Simulation summary

[r²SCAN] In4B2P5Sb (P3m1), using the Ga4B2P5Sb cell parameters: average distance from each atom to its closest neighbor = 2.186 Å, first-shell ⟨d⟩ at the In site = 2.399 Å
[GGA-PBEsol] ZrFeCo4 (F-43m), (001)-plane biaxial strain: -3.6%, cell clamped out of plane: average distance from each atom to its closest neighbor = 2.380 Å, shortest Co nearest-neighbour distance = 2.239 Å, distance from cobalt to the furthest atom in its first coordination sphere = 2.313 Å
[GGA-PBEsol] bcc iron (Im-3m), up-up-down magnetic order: average distance from each atom to its closest neighbor = 2.412 Å
[r²SCAN] Zr4ZnSnC2 (P-6m2), using the Ta4ZnSnC2 cell parameters: average distance from each atom to its closest neighbor = 2.377 Å, average Zr-site bond length (3 nearest neighbors) = 2.220 Å